DFT results

Task: estimate the r2SCAN meta-GGA result for vacancy-mediated Na diffusion in Nb (#229) (replacing niobium, with a niobium-site vacancy as its partner).
Answer: Bader atomic charge of sodium in the transition-state configuration 0.70 e, magnetic moment of Na at the transition state 0 Bohr magnetons, relaxation volume at the saddle point -3.7 Å3 and shortest Na-Nb interatomic distance at the saddle point 2.91 angstrom

Task: estimate the r2SCAN meta-GGA result for the Zn-Na pair (Zn_Cu–Na_Cu) in cuprite (Cu₂O) (charge -1, atom: Na with 4 O at 2.16 to 2.48 Å, part of the defect).
Answer: QTAIM atomic charge of Na in the ground state 0.85 e

Task: estimate the r2SCAN meta-GGA result for vacancy-mediated Na diffusion in Nb₂N (#162) (replacing niobium, with a niobium-site vacancy as its partner).
Answer: net atomic charge of Na from Bader analysis, lowest-energy state 0.78 e, Na magnetic moment in the lowest-energy configuration 0 Bohr magnetons, ΔV_rel (ground state) -3.0 Å3 and shortest Na–N interatomic distance in the most stable configuration 2.24 angstrom

Q: What does r2SCAN meta-GGA give for substitutional Na on the W site in amorphous Ru₄₆W₂₈N₂₆ (averaged over the different sites) (remark: a learned potential made the glass)?
A: The net atomic charge of Na from Bader analysis is 0.79 e, the V_Bader(Na) is 6.7 Å3, the μ(Na) is 0 Bohr magnetons and the shortest interatomic distance from Na is 2.16 angstrom.